Simulation summary

Within HSE, YSeCl (F-43m, No. 216) (on the lattice of LaSeCl) is found to have an energy at which optical absorption first reaches 10 per micrometre of 4.079 eV, a reflectivity at 589 nm of 15.70 %, an index of refraction n for 589 nm light of 2.313, an extinction coefficient at 589 nm of 0.000, an index of refraction n for 193 nm light of 1.526 and an extinction coefficient at 193 nm of 1.602.